Calculated properties

- trigonal Hf3MoAs6 (space group P-31m, no. 162): r2SCAN+rVV10 (remark: the magnetic order is undecided) net magnetic moment μ 0.00 μ_B/atom
- triclinic GeRu2O5 (space group P-1, no. 2): r2SCAN meta-GGA (remark: the magnetic order is undecided) net magnetic moment μ 0.25 μ_B/atom
- BiNi2AlO6 (space group Pnma): r2SCAN+U+rVV10 net magnetic moment μ 0.00 μ_B/atom
- tetragonal LaYMgO4 (space group P4/nmm, no. 129): r2SCAN meta-GGA net magnetic moment μ 0.00 μ_B/atom
- orthorhombic Y3AlSb4 (space group Pnma, no. 62): r2SCAN+rVV10 net magnetic moment μ 0.00 μ_B/atom
- KNaMoO4 (space group P3m1): HSE06 hybrid DFT net magnetic moment μ 0.00 μ_B/atom
- Ca2Sc2O5 (space group Pnma): r2SCAN meta-GGA net magnetic moment μ 0.00 μ_B/atom
- LaAlTcO5 (space group C2/c): r2SCAN meta-GGA net magnetic moment μ 0.00 μ_B/atom
- C26H22O2N6S16 (space group P-1): HSE06+D3 net magnetic moment μ 0.00 μ_B/atom
- beta-CaB4O7: r2SCAN0 net magnetic moment μ 0.00 μ_B/atom
- trigonal Mn4Fe3Sb3 (space group P-3m1, no. 164): r2SCAN+rVV10 net magnetic moment μ 0.23 μ_B/atom
- orthorhombic Y4Mg4Co7Ir (space group Cmm2, no. 35): DFT (PBEsol) (remark: the magnetic order is undecided) net magnetic moment μ 0.52 μ_B/atom
- orthorhombic LaTi4Pd2 (space group Cmmm, no. 65): r2SCAN meta-GGA net magnetic moment μ 0.00 μ_B/atom
- monoclinic Mo2Te3 (space group C2/c, no. 15): r2SCAN+rVV10 net magnetic moment μ 0.00 μ_B/atom
- Sr2YSbO6 (space group P21/c): r2SCAN meta-GGA net magnetic moment μ 0.00 μ_B/atom
- gamma-P3N5: r2SCAN meta-GGA net magnetic moment μ 0.00 μ_B/atom